In2GaAlAs2P2 (Pmm2) (sheared by +4.5% between the [100] and [010] axes) was studied in PBE+D3(BJ), where its electron effective mass equals 0.09 m_e.
Within PBE, In4S3Se3 (R32) (-3.6% biaxial strain in the (10-10) plane) is found to have a volume of 24.1 Å³/atom.
Within PBEsol, LiZnAuSn intermetallic (F-43m) is found to have a density of states within about 0.2 eV of the Fermi level of 0.239 states/eV per atom, a mean Fermi velocity of 10.55 10⁵ m/s, an elastic constant C11 of 76.55 GPa, an elastic constant C12 of 79.04 GPa and an elastic constant C44 of 25.37 GPa.
ZnSnO2 (zinc tin oxide) (P4mm) was studied in LAK, where its hole mass (harmonic mean over directions) equals 0.869 m_e.
Sn3Ge3N8 (P-6) was studied in LDA, where its calculated smallest direct gap equals 0.746 eV.
Within MACE-MPA-0 (machine-learned potential), PtSiCSn (P3m1) is found to have a volume of 16.9 Å³/atom.
Within PBE, Ni3GeSi2 (Pmm2) (+1% biaxial strain in the (001) plane) is found to have a volume of 12.5 Å³/atom.
Within MACE-MPA-0 (machine-learned potential), Pb2SnZrS2O4 (I4/m) (remark: without LO-TO splitting) is found to have a highest zone-center phonon of 615 cm-1.